Simulation summary

Calculations on TiWGeSi₃ in C2 with MS2 yield a density of states N(E) averaged over approximately E_F ± 0.2 eV of 0.320 states/eV per atom.

With HSE06 hybrid DFT, we obtain for SrMg₅ in P6/mmm (at the lattice parameters of SrIn₅) a calculated band gap of 0.0 eV.